Relaxed structures from a DFT study of these cases:
- an As vacancy with added 2 H near the interface of Al2O3 on As-terminated GaAs(001)
- an As vacancy near the interface of Al2O3 on As-terminated GaAs(001)

They can include metastable forms and reference structures, such as a clean host or a free molecule. Learned potentials proposed many of the starting structures, and made any amorphous part.

A periodic cell (Al56As55Ga48H6O78, charge +1), relaxed in r2SCAN:
243
Lattice="11.3358 0 0 0 11.3358 0 -0.0883 -0.3394 31.3893" pbc="T T T"
As 9.633 3.463 0.049
As 3.651 3.51 0.269
As 1.137 6.52 0.27
As 7.564 7.313 0.292
As 0.885 0.402 0.383
H 0.075 5.465 0.528
As 10.345 10.017 0.55
As 4.879 10.15 0.743
As 6.591 0.583 0.916
Ga 8.606 5.287 1.391
Ga 11.188 2.52 1.615
Ga 5.413 2.677 1.747
Ga 2.731 5.267 1.69
Ga 0.067 8.071 1.807
Ga 5.932 8.179 1.874
Ga 2.785 11.022 1.882
Ga 8.608 10.938 2.08
As 7.11 3.972 2.993
As 4.276 6.733 3.038
As 9.877 6.678 3.114
As 1.349 3.845 3.15
As 1.48 9.482 3.242
As 4.162 1.165 3.278
As 9.975 1.161 3.29
As 7.183 9.533 3.45
Ga 5.693 5.325 4.486
Ga 8.453 2.575 4.566
Ga 11.312 5.296 4.55
Ga 2.915 8.071 4.603
Ga 0.049 10.971 4.621
Ga 2.756 2.544 4.674
Ga 8.598 8.041 4.709
Ga 5.648 11.038 4.654
As 7.102 1.117 6.015
As 4.28 3.945 5.988
As 9.901 3.924 6.021
As 1.447 6.68 5.987
As 7.083 6.671 6.032
As 9.993 9.543 6.045
As 4.265 9.555 6.026
As 1.427 1.048 6.068
Ga -0.015 2.477 7.423
Ga 5.678 2.521 7.419
Ga 2.869 5.317 7.435
Ga 0.083 8.126 7.426
Ga 5.712 8.152 7.418
Ga 8.538 10.992 7.405
Ga 8.505 5.298 7.47
Ga 2.863 10.97 7.464
As 4.299 1.076 8.845
As 1.438 3.879 8.829
As 4.3 6.742 8.839
As 9.957 6.742 8.831
As 7.13 9.572 8.831
As 9.941 1.056 8.857
As 7.103 3.875 8.886
As 1.466 9.532 8.874
Ga 0.017 5.302 10.226
Ga 2.858 2.471 10.252
Ga 8.529 2.453 10.29
Ga 5.71 5.337 10.261
Ga 2.919 8.147 10.277
Ga 8.56 8.166 10.252
Ga 0.022 10.948 10.254
Ga 5.74 11.011 10.253
As 1.456 1.018 11.649
As 1.473 6.694 11.626
As 7.181 1.005 11.747
As 4.289 3.917 11.656
As 9.915 3.931 11.671
As 7.157 6.739 11.677
As 4.337 9.598 11.673
As 9.934 9.571 11.716
Ga -0.029 2.427 12.971
Ga 5.754 2.517 13.017
Ga 0.055 8.099 13.002
Ga 2.83 5.282 13.083
Ga 5.824 8.237 13.056
Ga 2.916 10.995 13.099
Ga 8.555 5.368 13.163
Ga 8.565 10.92 13.286
As 4.377 1.14 14.448
As 1.441 3.713 14.406
As 4.312 6.852 14.391
As 1.448 9.509 14.419
As 10.075 6.748 14.532
As 10.017 1.126 14.562
As 7.129 3.876 14.578
As 7.181 9.393 14.737
Ga 5.278 5.039 15.613
Ga -0.023 5.028 15.812
Ga 2.892 2.425 15.937
Ga 2.881 8.187 15.883
Ga 0.214 11.012 15.884
Ga 5.772 11.071 15.887
Ga 8.562 2.472 16.092
Ga 8.863 8.073 16.263
As 1.998 6.063 16.949
As 3.786 10.18 17.142
As 9.685 10.197 17.116
As 1.97 0.596 17.38
As 3.787 4.346 17.371
As 7.08 1.029 17.535
As 9.959 3.888 17.521
H 5.962 2.093 17.691
Al 9.099 6.156 17.922
H 1.569 6.29 18.382
H 6.869 6.656 18.555
Al 10.033 9.875 19.402
Al 4.228 10.243 19.508
O 9.505 6.207 19.648
H 7.641 4.948 19.689
Al 6.354 7.348 19.908
O 10.865 8.331 19.968
O 5.04 8.691 20.025
O 5.286 0.283 20.095
O 8.406 10.151 20.107
O 2.189 7.497 20.238
O 2.559 10.311 20.179
Al 7.251 0.125 20.271
O 2.672 1.999 20.278
Al 1.444 0.583 20.426
Al 1.163 9.086 20.409
O 0.052 10.662 20.417
O 8.191 1.638 20.549
O 5.398 3.23 20.455
O 7.957 4.449 20.451
O 5.058 6.235 20.546
Al 4.379 1.764 20.599
O 0.203 1.981 20.573
O 0.272 4.687 20.565
Al 3.882 7.552 20.744
O 2.766 4.684 20.794
Al 9.802 4.824 20.835
Al 1.489 5.932 20.804
Al 7.117 3.003 20.929
Al 1.454 3.29 20.926
O 7.7 7.798 20.905
Al 9.546 7.497 20.963
Al 4.503 4.671 21.19
Al 9.935 1.694 21.275
O 9.603 3.312 22.012
Al 7.847 9.282 21.953
O 9.729 6.091 22.133
O 7.193 10.962 22.125
O 9.591 8.956 22.179
O 1.034 9.067 22.183
O 1.708 0.625 22.292
O 4.346 1.676 22.368
Al 10.926 10.176 22.406
O 10.116 0.448 22.488
O 1.288 6.374 22.521
O 3.715 7.728 22.472
O 6.944 2.855 22.675
O 1.409 3.454 22.867
O 4.779 4.511 22.888
O 4.101 10.246 22.933
Al 3.334 0.376 23.038
Al 2.023 7.92 23.052
O 6.636 8.576 23.224
Al 4.886 8.822 23.31
Al 8.543 3.078 23.431
Al 5.383 2.545 23.515
Al 1.293 1.814 23.587
Al 1.27 5.063 23.718
Al 7.488 0.25 23.775
Al 9.509 5.956 23.872
O 11.2 10.388 24.202
O 8.616 1.568 24.256
O 5.975 0.924 24.4
O 8.458 4.54 24.351
O 8.724 7.406 24.444
O 2.691 1.131 24.507
Al 10.021 0.434 24.582
O 11.261 1.838 24.639
Al 4.556 5.05 24.618
O 11.058 5.381 24.641
O 2.716 5.604 24.607
O 8.635 10.425 24.562
O 2.012 8.497 24.699
Al 6.683 7.673 24.854
O 4.88 3.306 24.982
O 6.248 5.935 25.027
O 4.871 8.234 24.968
Al 9.078 8.891 25.35
Al 0.74 9.547 25.423
Al 7.474 4.905 25.844
Al 3.434 9.011 25.845
Al 5.585 0.352 26.039
O 4.217 10.596 25.953
Al 2.829 0.56 26.207
O 7.536 8.521 26.272
O 10.69 8.766 26.296
Al -0.047 2 26.434
Al 2.699 6.035 26.404
O 1.887 10.356 26.422
O 10.277 0.516 26.514
O 4.122 5.048 26.503
Al 10.785 5.135 26.484
O 8.961 5.636 26.613
O 1.689 1.892 26.824
Al 4.696 3.389 26.756
O 6.975 0.044 26.95
O 4.435 1.51 26.861
O 10.573 3.485 26.971
O 6.532 3.835 26.961
O 1.097 5.622 26.967
O 3.131 7.684 26.989
Al 7.679 8.403 28.002
Al 11.086 8.681 28.124
Al 10.304 0.307 28.29
O 3.729 3.156 28.433
Al 8.808 5.666 28.399
O 7.385 6.735 28.482
Al 1.714 2.371 28.574
O 9.374 8.596 28.626
Al 6.924 0.135 28.67
O 11.179 1.776 28.7
Al 6.797 3.573 28.738
O 10.522 5.526 28.681
O 1.015 7.624 28.699
O 0.173 10.338 28.67
Al 4.423 1.398 28.772
Al 2.939 7.707 28.784
O 8.464 4.026 28.882
Al 1.018 5.743 28.917
O 5.121 -0.238 29.006
O 6.218 1.933 28.996
O 8.782 -0.002 29.133
O 2.638 0.89 29.065
Al 10.514 3.545 29.071
O 1.038 3.899 29.148
O 2.887 5.893 29.069
O 7.074 9.527 29.241
O 4.82 7.78 29.307
O 5.644 4.858 29.398
O 2.933 9.43 29.386
Al 3.887 4.494 29.643
Al 1.736 10.741 29.558
Al 6.089 6.565 29.749
Al 4.755 9.541 29.747
Al 8.771 9.708 29.985
H 6.881 0.407 30.847

A periodic cell (Al56As55Ga48H6O78, charge +2, net moment 1 μB), relaxed in r2SCAN:
243
Lattice="11.3358 0 0 0 11.3358 0 -0.0883 -0.3394 31.3893" pbc="T T T"
As 10.132 3.998 0.194
As 3.604 3.538 0.268
As 1.221 6.627 0.274
As 7.508 7.33 0.334
As 0.866 0.407 0.376
H 11.237 5.147 0.362
As 10.32 10.027 0.576
As 4.826 10.155 0.743
As 6.533 0.58 0.927
Ga 8.488 5.409 1.556
Ga 11.283 2.474 1.717
Ga 5.337 2.673 1.744
Ga 2.713 5.3 1.696
Ga 0.049 8.079 1.814
Ga 5.868 8.203 1.897
Ga 2.743 11.033 1.898
Ga 8.554 10.934 2.08
As 7.037 3.966 3.008
As 4.223 6.764 3.065
As 1.352 3.887 3.198
As 9.855 6.731 3.172
As 4.111 1.179 3.296
As 9.899 1.187 3.282
As 1.43 9.505 3.262
As 7.127 9.556 3.465
Ga 5.636 5.362 4.504
Ga 8.401 2.606 4.59
Ga 11.268 5.314 4.588
Ga 2.859 8.1 4.629
Ga -0.004 11.006 4.623
Ga 2.733 2.569 4.714
Ga 8.544 8.096 4.746
Ga 5.596 11.063 4.67
As 7.038 1.152 6.025
As 4.231 3.987 6.011
As 9.837 3.955 6.037
As 1.385 6.717 6.006
As 7.019 6.714 6.04
As 4.201 9.593 6.038
As 1.358 1.09 6.074
As 9.931 9.603 6.061
Ga 11.253 2.51 7.443
Ga 5.615 2.556 7.434
Ga 0.009 8.168 7.434
Ga 5.631 8.185 7.435
Ga 8.467 11.038 7.426
Ga 8.434 5.342 7.473
Ga 2.796 5.352 7.455
Ga 2.788 11.008 7.469
As 4.212 1.125 8.842
As 1.356 3.923 8.843
As 9.879 6.783 8.828
As 7.047 9.614 8.833
As 9.859 1.106 8.873
As 7.019 3.936 8.879
As 4.201 6.792 8.857
As 1.379 9.582 8.872
Ga 11.262 5.347 10.239
Ga 8.475 8.202 10.242
Ga 5.639 11.048 10.242
Ga 2.775 2.516 10.263
Ga 8.442 2.531 10.277
Ga 5.609 5.377 10.263
Ga 2.797 8.193 10.291
Ga 11.279 10.994 10.26
As 1.363 1.072 11.652
As 7.058 1.104 11.692
As 4.182 3.978 11.664
As 9.817 3.988 11.682
As 1.347 6.746 11.66
As 7.061 6.783 11.661
As 9.846 9.604 11.698
As 4.213 9.653 11.658
Ga 11.223 2.49 12.976
Ga 5.636 2.574 13.026
Ga 5.676 8.252 13
Ga 2.725 5.341 13.107
Ga 11.259 8.143 13.059
Ga 2.8 11.039 13.109
Ga 8.476 11.05 13.149
Ga 8.405 5.391 13.165
As 4.228 1.217 14.441
As 1.297 3.812 14.423
As 4.222 6.9 14.414
As 1.355 9.535 14.447
As 9.925 1.142 14.51
As 6.974 9.625 14.547
As 7.023 3.903 14.589
As 9.899 6.75 14.609
Ga 5.172 5.069 15.632
Ga 8.776 8.57 15.788
Ga 5.625 -0.135 15.907
Ga 2.741 2.493 15.935
Ga 11.186 5.077 15.929
Ga 2.807 8.237 15.928
Ga 0.119 11.056 15.881
Ga 8.471 2.443 16.051
As 1.891 6.116 16.979
As 3.708 10.234 17.181
As 9.554 10.31 17.171
As 1.865 0.638 17.39
As 3.669 4.38 17.375
As 6.985 1.102 17.524
As 9.976 3.68 17.472
H 5.887 2.191 17.653
H 6.418 8.078 18.093
H 1.482 6.353 18.41
H 7.203 6.001 18.528
Al 8.587 5.17 18.764
Al 10.023 9.843 19.441
Al 6.429 7.442 19.557
Al 4.248 10.293 19.561
O 9.754 6.063 19.707
O 10.891 8.326 19.922
O 5.33 0.334 20.125
O 8.391 10.151 20.115
O 2.234 7.497 20.224
O 5.056 8.835 20.168
O 2.555 10.341 20.185
O 2.734 1.975 20.305
O 8.227 4.28 20.301
O 5.117 6.303 20.268
Al 7.246 0.116 20.378
Al 1.186 9.066 20.395
O 0.048 10.65 20.419
Al 1.469 0.565 20.458
O 5.482 3.275 20.485
O 8.234 1.585 20.623
Al 4.447 1.826 20.638
O 0.259 1.957 20.631
O 0.38 4.623 20.653
Al 3.961 7.579 20.685
O 7.77 7.723 20.703
O 2.867 4.677 20.775
Al 1.579 5.908 20.807
Al 7.223 3.044 20.919
Al 9.601 7.393 20.9
Al 1.556 3.265 20.963
Al 9.927 4.724 20.986
Al 4.626 4.794 21.119
Al 9.988 1.637 21.325
Al 7.864 9.178 21.82
O 9.73 3.229 22.143
O 9.602 8.876 22.125
O 9.766 6.05 22.184
O 1.06 9.037 22.172
O 7.207 10.867 22.16
O 1.761 0.599 22.316
O 4.414 1.648 22.405
O 3.762 7.708 22.424
Al 10.924 10.09 22.411
O 10.132 0.368 22.526
O 1.348 6.365 22.523
O 6.994 2.842 22.691
O 4.866 4.886 22.806
O 1.517 3.43 22.905
Al 3.38 0.33 23.041
Al 2.092 7.914 23.03
O 4.171 10.211 23.028
O 6.724 8.458 23.134
Al 4.982 8.755 23.216
Al 8.591 3.008 23.477
Al 1.368 1.794 23.603
Al 5.537 2.312 23.579
Al 1.346 5.052 23.709
Al 7.569 0.121 23.796
Al 9.559 5.902 23.897
O 11.226 10.3 24.206
O 8.638 1.488 24.286
O 6.046 0.785 24.441
O 8.531 4.475 24.395
O 2.759 1.094 24.524
Al 4.648 5.077 24.535
O 8.779 7.352 24.471
Al 10.076 0.373 24.573
O -0.021 1.782 24.633
O 11.122 5.345 24.646
O 2.767 5.602 24.615
O 8.703 10.351 24.606
O 2.111 8.517 24.69
Al 6.801 7.615 24.797
O 4.974 3.308 24.869
O 4.993 8.186 24.903
O 6.331 5.907 25.062
Al 9.155 8.828 25.378
Al 0.809 9.521 25.433
Al 7.531 4.864 25.848
Al 3.584 8.881 25.773
O 4.204 10.509 26.037
Al 5.604 0.23 26.074
Al 2.831 0.514 26.217
O 7.597 8.466 26.28
O 10.761 8.704 26.309
Al 0.003 1.962 26.412
Al 2.758 5.968 26.394
O 10.305 0.504 26.529
O 4.183 4.984 26.476
Al 10.84 5.107 26.453
O 1.788 10.438 26.484
O 9.016 5.59 26.638
Al 4.763 3.338 26.668
O 4.492 1.473 26.828
O 1.731 1.902 26.828
O 6.589 3.77 26.945
O 7.005 -0.046 26.971
O 10.63 3.457 26.973
O 1.145 5.583 26.971
O 3.199 7.628 26.968
Al 7.723 8.366 28.006
Al 11.132 8.66 28.12
Al 10.333 0.295 28.295
O 3.771 3.111 28.422
Al 8.851 5.616 28.414
O 7.445 6.698 28.528
Al 1.788 2.365 28.567
O 9.42 8.575 28.633
Al 6.959 0.086 28.683
Al 4.468 1.368 28.743
O 11.196 1.763 28.74
Al 6.838 3.529 28.715
O 10.564 5.486 28.705
O 1.059 7.592 28.688
O 0.174 10.313 28.716
Al 2.973 7.68 28.763
Al 10.573 3.525 28.95
O 8.524 3.954 28.91
Al 1.061 5.715 28.887
O 5.152 -0.269 29.008
O 6.263 1.894 29.002
O 2.679 0.866 29.063
O 1.082 3.879 29.139
O 2.926 5.863 29.063
O 8.812 0.003 29.159
O 4.852 7.761 29.302
O 7.127 9.498 29.255
O 5.692 4.818 29.393
O 2.948 9.404 29.375
Al 1.76 10.725 29.529
Al 3.928 4.46 29.614
Al 6.11 6.535 29.75
Al 4.756 9.519 29.744
Al 8.822 9.697 29.968
H 6.821 0.402 30.858

A periodic cell (Al56As55Ga48H6O78, charge +1), relaxed in r2SCAN:
243
Lattice="11.3358 0 0 0 11.3358 0 -0.0883 -0.3394 31.3893" pbc="T T T"
As 9.621 3.469 0.045
As 3.627 3.519 0.277
As 1.103 6.524 0.266
As 7.546 7.318 0.317
As 0.869 0.412 0.383
H 0.038 5.471 0.518
As 10.329 10.031 0.566
As 4.852 10.162 0.744
As 6.562 0.595 0.921
Ga 8.572 5.288 1.394
Ga 11.155 2.528 1.626
Ga 2.695 5.276 1.687
Ga 5.375 2.68 1.757
Ga 0.031 8.074 1.807
Ga 5.892 8.186 1.875
Ga 2.75 11.029 1.887
Ga 8.569 10.948 2.081
As 7.062 3.984 2.995
As 4.223 6.751 3.036
As 9.831 6.689 3.114
As 1.304 3.863 3.151
As 1.431 9.493 3.244
As 4.114 1.176 3.283
As 9.925 1.175 3.292
As 7.133 9.549 3.449
Ga 5.633 5.339 4.48
Ga 8.395 2.587 4.565
Ga 11.257 5.309 4.551
Ga 2.856 8.082 4.605
Ga -0.01 10.982 4.62
Ga 2.698 2.556 4.673
Ga 8.537 8.054 4.706
Ga 5.591 11.049 4.654
As 7.032 1.137 6.013
As 9.831 3.946 6.016
As 4.208 3.969 5.983
As 1.376 6.701 5.988
As 7.006 6.697 6.026
As 4.195 9.576 6.023
As 9.92 9.564 6.041
As 1.354 1.071 6.065
Ga 5.599 2.541 7.41
Ga 11.242 2.499 7.419
Ga 2.786 5.336 7.434
Ga -0.001 8.145 7.422
Ga 5.623 8.168 7.418
Ga 8.459 11.011 7.401
Ga 8.424 5.324 7.456
Ga 2.785 10.992 7.456
As 4.206 1.108 8.834
As 1.344 3.908 8.827
As 4.192 6.775 8.844
As 9.866 6.763 8.824
As 7.038 9.594 8.822
As 9.849 1.087 8.85
As 7.006 3.918 8.867
As 1.37 9.565 8.86
Ga 2.763 2.503 10.246
Ga 11.254 5.328 10.229
Ga 8.455 8.18 10.237
Ga 5.636 11.03 10.232
Ga 11.271 10.985 10.242
Ga 8.431 2.504 10.261
Ga 5.597 5.361 10.254
Ga 2.786 8.174 10.278
As 1.352 1.06 11.646
As 4.201 9.642 11.648
As 7.043 1.086 11.691
As 4.163 3.959 11.652
As 9.813 3.958 11.67
As 1.346 6.72 11.651
As 7.046 6.761 11.666
As 9.832 9.599 11.683
Ga 11.217 2.473 12.985
Ga 5.622 2.569 13.018
Ga 11.255 8.135 13.018
Ga 5.624 8.213 13.002
Ga 2.728 5.321 13.116
Ga 2.793 11.033 13.101
Ga 8.47 11.042 13.149
Ga 8.376 5.324 13.155
As 4.214 1.215 14.446
As 1.297 3.784 14.442
As 4.213 6.828 14.408
As 1.334 9.532 14.43
As 9.915 1.136 14.54
As 9.898 6.726 14.546
As 6.96 9.596 14.533
As 6.941 3.901 14.566
Ga 8.771 8.514 15.732
Ga 5.627 -0.143 15.882
Ga 11.202 5.115 15.898
Ga 5.472 5.382 15.905
Ga 2.801 8.203 15.855
Ga 0.114 11.034 15.898
Ga 2.792 2.535 15.983
Ga 8.399 2.484 15.983
H 6.481 6.293 16.708
As 1.9 6.113 16.985
As 3.711 10.193 17.139
As 9.551 10.225 17.175
As 1.884 0.609 17.405
As 9.848 3.802 17.428
As 3.702 4.411 17.383
As 7 1.075 17.516
H 5.883 2.139 17.689
H 1.428 6.363 18.4
H 7.202 6.507 18.694
Al 8.569 5.304 18.765
Al 10.081 9.818 19.44
Al 4.307 10.208 19.492
O 9.716 6.145 19.765
Al 6.48 7.284 19.969
O 10.947 8.313 19.988
O 5.15 8.635 19.975
O 5.366 0.235 20.116
O 2.274 7.462 20.24
O 8.459 10.124 20.153
O 2.644 10.274 20.181
O 2.761 1.965 20.276
O 8.136 4.389 20.27
Al 7.31 0.103 20.355
Al 1.516 0.56 20.4
O 5.493 3.205 20.445
Al 1.248 9.06 20.41
O 0.121 10.638 20.401
O 5.162 6.197 20.527
O 8.278 1.602 20.564
Al 4.473 1.74 20.598
O 0.283 1.956 20.586
O 0.368 4.628 20.627
Al 3.972 7.516 20.719
O 2.859 4.657 20.817
Al 1.573 5.894 20.81
Al 7.249 3.044 20.867
O 7.821 7.754 20.938
Al 1.552 3.252 20.951
Al 9.914 4.767 20.985
Al 9.674 7.442 21.021
Al 4.596 4.632 21.179
Al 10.016 1.66 21.291
Al 7.945 9.253 21.978
O 9.713 3.262 22.081
O 9.811 6.057 22.237
O 9.69 8.925 22.206
O 1.124 9.049 22.184
O 7.264 10.928 22.168
O 1.782 0.602 22.286
O 4.422 1.666 22.367
Al 11.021 10.152 22.421
O 10.193 0.412 22.501
O 1.362 6.354 22.527
O 3.807 7.707 22.451
O 7.03 2.868 22.634
O 1.494 3.43 22.893
O 4.865 4.49 22.885
O 4.178 10.231 22.936
Al 3.412 0.363 23.037
Al 2.112 7.895 23.047
O 6.709 8.543 23.224
Al 4.962 8.805 23.309
Al 8.598 3.046 23.449
Al 5.463 2.568 23.488
Al 1.358 1.784 23.589
Al 1.331 5.044 23.732
Al 7.546 0.224 23.812
Al 9.566 5.924 23.962
O -0.056 10.366 24.215
O 8.676 1.537 24.269
O 6.037 0.926 24.399
O 8.511 4.499 24.385
O 2.751 1.104 24.51
O 8.768 7.388 24.477
Al 10.089 0.407 24.581
O -0.013 1.815 24.638
Al 4.62 5.035 24.619
O 2.786 5.595 24.606
O 8.704 10.398 24.578
O 11.131 5.358 24.69
O 2.087 8.476 24.696
Al 6.751 7.651 24.863
O 4.952 3.294 24.979
O 6.304 5.915 25.036
O 4.938 8.217 24.968
Al 9.133 8.872 25.379
Al 0.81 9.515 25.432
Al 3.503 8.993 25.846
Al 7.516 4.873 25.86
Al 5.631 0.354 26.034
O 4.276 10.583 25.951
Al 2.878 0.538 26.209
O 7.582 8.515 26.29
O 10.75 8.743 26.305
Al 0.006 1.985 26.427
Al 2.761 6.021 26.404
O 1.947 10.329 26.435
O 10.333 0.503 26.518
O 4.179 5.031 26.508
Al 10.849 5.121 26.538
O 9.002 5.621 26.613
O 1.736 1.869 26.836
Al 4.744 3.371 26.756
O 7.021 0.048 26.945
O 4.475 1.499 26.863
O 10.622 3.461 26.988
O 6.573 3.813 26.978
O 1.174 5.595 26.988
O 3.189 7.669 26.993
Al 7.717 8.395 28.018
Al 11.131 8.67 28.133
Al 10.349 0.302 28.293
O 3.769 3.144 28.441
Al 8.846 5.658 28.396
O 7.426 6.727 28.499
Al 1.754 2.36 28.587
O 10.57 5.522 28.641
O 9.417 8.592 28.632
Al 6.963 0.128 28.665
O 11.226 1.761 28.725
O 1.061 7.612 28.699
O 0.21 10.328 28.678
Al 4.46 1.386 28.774
Al 6.835 3.561 28.755
Al 2.979 7.7 28.786
O 8.504 4.021 28.881
Al 1.068 5.733 28.931
O 5.157 -0.251 28.994
O 6.253 1.921 29.007
O 8.821 0.005 29.128
O 2.679 0.88 29.086
Al 10.553 3.522 29.074
O 2.933 5.89 29.101
O 1.072 3.889 29.162
O 7.12 9.531 29.247
O 4.859 7.785 29.303
O 5.681 4.846 29.412
O 2.958 9.422 29.391
Al 1.765 10.737 29.573
Al 3.924 4.481 29.655
Al 6.116 6.56 29.756
Al 4.774 9.541 29.751
Al 8.813 9.72 29.978
H 6.851 0.421 30.854

A periodic cell (Al56As55Ga48H6O78, net moment 1 μB), relaxed in r2SCAN:
243
Lattice="11.3358 0 0 0 11.3358 0 -0.0883 -0.3394 31.3893" pbc="T T T"
As 9.634 3.456 0.047
As 3.651 3.514 0.26
As 1.135 6.516 0.273
As 7.551 7.291 0.305
As 0.881 0.388 0.384
H 0.068 5.459 0.505
As 10.333 10.007 0.544
As 4.869 10.134 0.739
As 6.579 0.57 0.923
Ga 8.586 5.262 1.4
Ga 11.173 2.5 1.623
Ga 2.716 5.249 1.698
Ga 5.394 2.66 1.755
Ga 0.05 8.048 1.815
Ga 5.912 8.154 1.878
Ga 2.772 10.998 1.887
Ga 8.592 10.916 2.085
As 7.093 3.943 3.008
As 4.257 6.709 3.053
As 9.858 6.652 3.123
As 1.334 3.821 3.158
As 4.145 1.141 3.286
As 9.958 1.135 3.299
As 1.461 9.459 3.25
As 7.163 9.508 3.455
Ga 5.672 5.293 4.503
Ga 8.432 2.541 4.585
Ga 11.29 5.265 4.565
Ga 2.889 8.041 4.621
Ga 0.026 10.942 4.638
Ga 2.734 2.513 4.69
Ga 8.571 8.01 4.722
Ga 5.627 11.007 4.668
As 7.079 1.08 6.034
As 4.257 3.909 6.005
As 9.88 3.89 6.038
As 1.422 6.646 6.005
As 7.061 6.636 6.05
As 4.242 9.522 6.042
As 1.404 1.016 6.086
As 9.969 9.507 6.059
Ga 5.651 2.479 7.446
Ga 5.678 8.108 7.444
Ga 8.51 10.947 7.431
Ga 11.296 2.44 7.45
Ga 2.841 5.278 7.46
Ga 8.481 5.259 7.496
Ga 0.05 8.085 7.452
Ga 2.837 10.933 7.489
As 4.274 1.032 8.873
As 9.912 1.013 8.878
As 1.414 3.838 8.856
As 7.072 3.837 8.906
As 4.263 6.702 8.869
As 9.933 6.694 8.862
As 1.435 9.491 8.893
As 7.103 9.518 8.853
Ga 2.836 2.432 10.29
Ga 8.494 2.408 10.314
Ga -0.001 5.256 10.273
Ga 5.671 5.29 10.298
Ga 2.867 8.097 10.315
Ga 8.519 8.102 10.288
Ga -0.007 10.904 10.283
Ga 5.708 10.947 10.284
As 1.429 0.973 11.675
As 4.253 3.875 11.7
As 9.886 3.875 11.695
As 1.453 6.635 11.69
As 7.115 6.68 11.719
As 4.292 9.54 11.703
As 9.905 9.512 11.732
As 7.136 0.962 11.758
Ga 11.288 2.384 13.009
Ga 0.013 8.043 13.046
Ga 5.722 2.476 13.062
Ga 5.725 8.137 13.106
Ga 2.88 10.946 13.138
Ga 2.841 5.243 13.188
Ga 8.485 5.258 13.206
Ga 8.531 10.885 13.272
As 4.316 1.113 14.483
As 1.384 3.69 14.458
As 4.361 6.714 14.538
As 1.429 9.434 14.454
As 10 1.044 14.569
As 7.069 3.799 14.616
As 10.018 6.657 14.551
As 7.101 9.387 14.697
Ga 11.242 4.991 15.895
Ga 2.87 8.098 15.907
Ga 0.174 10.924 15.91
Ga 5.706 11.037 15.911
Ga 2.852 2.425 15.992
Ga 8.535 2.398 16.062
Ga 5.582 5.181 16.068
Ga 8.793 8.087 16.108
As 1.93 6.006 17.012
As 9.624 10.102 17.128
H 8.337 6.873 17.175
As 3.738 10.12 17.165
As 1.917 0.543 17.401
As 3.7 4.287 17.449
As 7.064 0.967 17.534
As 9.911 3.77 17.515
H 5.96 2.043 17.709
H 1.445 6.257 18.429
Al 8.486 5.495 18.52
H 6.929 6.579 18.659
Al 10.065 9.862 19.41
Al 4.268 10.249 19.512
O 9.599 6.253 19.659
Al 6.402 7.329 19.98
O 10.925 8.357 20.001
O 5.095 8.699 20.041
O 5.308 0.298 20.086
O 8.059 4.472 20.114
O 8.45 10.178 20.134
Al 7.284 0.163 20.249
O 2.227 7.53 20.232
O 2.607 10.333 20.195
O 2.704 2.027 20.256
Al 1.476 0.613 20.381
O 5.428 3.265 20.412
Al 1.212 9.117 20.41
O 0.084 10.687 20.401
O 8.226 1.67 20.518
Al 4.419 1.797 20.563
O 0.232 2.004 20.555
O 0.286 4.699 20.562
O 5.08 6.251 20.56
Al 3.911 7.573 20.742
Al 7.206 3.136 20.782
O 2.777 4.718 20.789
Al 9.799 4.838 20.824
Al 1.492 5.962 20.758
Al 1.476 3.319 20.896
O 7.753 7.819 20.93
Al 9.601 7.502 20.965
Al 4.516 4.676 21.149
Al 9.955 1.725 21.243
Al 7.9 9.327 21.933
O 9.631 3.34 21.995
O 9.735 6.097 22.146
O 7.213 10.993 22.11
O 9.638 8.98 22.191
O 1.081 9.112 22.185
O 1.736 0.655 22.266
O 4.373 1.719 22.337
Al 10.967 10.211 22.384
O 10.147 0.482 22.472
O 1.3 6.41 22.491
O 3.747 7.76 22.472
O 6.973 2.951 22.569
O 1.432 3.482 22.849
O 4.786 4.522 22.862
Al 3.365 0.422 23.01
Al 2.05 7.943 23.037
O 4.126 10.286 22.954
O 6.667 8.614 23.219
Al 4.918 8.86 23.3
Al 5.417 2.639 23.437
Al 8.54 3.117 23.376
Al 1.311 1.841 23.551
Al 7.5 0.286 23.748
Al 1.282 5.091 23.677
Al 9.521 5.975 23.871
O 8.625 1.61 24.212
O 11.223 10.425 24.188
O 8.472 4.556 24.345
O 5.998 0.979 24.365
O 8.739 7.428 24.448
Al 10.036 0.474 24.529
O 2.707 1.168 24.485
O 8.652 10.466 24.546
O -0.055 1.872 24.61
Al 4.57 5.077 24.592
O 11.079 5.402 24.63
O 2.727 5.635 24.578
O 2.03 8.514 24.691
Al 6.709 7.703 24.839
O 4.939 3.344 24.954
O 6.263 5.963 25.015
O 4.896 8.264 24.96
Al 9.096 8.93 25.328
Al 0.761 9.576 25.4
Al 7.487 4.924 25.828
Al 3.456 9.039 25.826
O 4.236 10.63 25.937
Al 5.6 0.397 25.996
Al 2.845 0.586 26.177
O 7.558 8.555 26.263
O 10.709 8.798 26.278
Al -0.027 2.029 26.393
Al 2.704 6.064 26.371
O 1.906 10.382 26.405
O 10.293 0.556 26.494
O 4.12 5.066 26.478
Al 10.804 5.149 26.459
O 8.981 5.649 26.607
Al 4.716 3.415 26.728
O 4.448 1.544 26.838
O 1.7 1.91 26.813
O 6.978 0.083 26.927
O 10.6 3.505 26.966
O 6.544 3.865 26.957
O 1.108 5.648 26.959
O 3.146 7.707 26.973
Al 7.701 8.422 27.99
Al 11.105 8.708 28.101
Al 10.323 0.343 28.265
O 3.745 3.178 28.42
Al 8.825 5.678 28.391
O 7.407 6.756 28.482
Al 6.934 0.159 28.646
Al 1.721 2.388 28.562
O 9.396 8.621 28.611
O 11.198 1.799 28.715
Al 6.806 3.593 28.73
O 10.535 5.539 28.696
O 1.027 7.646 28.687
O 0.185 10.366 28.653
Al 4.434 1.419 28.75
Al 2.953 7.726 28.766
O 8.475 4.041 28.878
Al 1.03 5.764 28.906
O 5.133 -0.218 28.997
O 6.229 1.952 28.986
O 8.798 0.033 29.106
O 2.65 0.91 29.058
Al 10.534 3.564 29.073
O 1.058 3.921 29.142
O 2.899 5.917 29.073
O 7.101 9.554 29.226
O 4.838 7.805 29.288
O 5.651 4.878 29.388
O 2.941 9.449 29.371
Al 1.744 10.763 29.548
Al 3.895 4.51 29.634
Al 6.1 6.584 29.74
Al 4.758 9.563 29.736
Al 8.798 9.749 29.955
H 6.873 0.393 30.855
